| Compound | Space group | Theory | ΔH_mix relative to Li2SnF6 (P-31m) and Li2NbF6 (P-31m) [meV/atom] |
|---|---|---|---|
| Li4NbSnF12 | C2/m | PBEsol | 1.065 |